Calculated properties

a free-standing (001) slab of polar orthorhombic (Pca21) Hf₀.₅Zr₀.₅O₂ with 12 cation layers (c-axis polarization, plane-by-plane Hf/Zr alternation, 1 extra F⁻ on the + surface and as many F in place of O on the − surface per 26 Å² cell) was studied in PBEsol on r2SCAN+rVV10 geometries (remark: not checked against measurements), where its specific surface energy (mean of both faces, relative to the crystal and free HF and H2O at 0 K) equals 1.03 J/m^2, its E_rel w.r.t. bulk monoclinic P21/c, HF(g) and H₂O(g) at 0 K equals 198.0 meV per cation, its energy of the parent bulk crystal relative to the bulk monoclinic (P21/c) phase equals 55.8 meV per cation and its E_vac at the face with positive polarisation charge referenced to E_vac at the face with negative polarisation charge equals -0.49 eV.

Within PBEsol on r2SCAN+rVV10 geometries, a free-standing (111) slab of polar orthorhombic (Pca21) ZrO₂ with 3 cation layers (polar along c, F⁻ addition (positive face) paired with O-to-F exchange (negative face), 1 of each per cell, in-plane area 46 Å²) (remark: not checked against measurements) is found to have a specific surface energy (mean of both faces, relative to the crystal and free HF and H2O at 0 K) of 0.78 J/m^2, an E_rel w.r.t. bulk monoclinic P21/c, HF(g) and H₂O(g) at 0 K of 421.7 meV per cation, an energy of the parent bulk crystal relative to the bulk monoclinic (P21/c) phase of 52.3 meV per cation, an energy of reaction of HF with the clean slab to give surface charges and H₂O, per charge pair (negative if downhill) of -2.606 eV and an E_vac at the face with positive polarisation charge referenced to E_vac at the face with negative polarisation charge of 0.29 eV.

Within r2SCAN on r2SCAN+rVV10 geometries, a vacuum-separated HfO₂ (001) slab containing 8 cation layers and constructed from the monoclinic structure (space group P21/c) (double-sided H₂O adsorption, 2 per side per 26 Å² cell) (remark: the same calculation in r2SCAN+rVV10 missed its lab check) is found to have a specific surface energy (mean of both faces, relative to the crystal and free H2O at 0 K) of -0.09 J/m^2 and a reaction energy per H₂O taken up by the bare film (negative if exothermic) of -1.529 eV.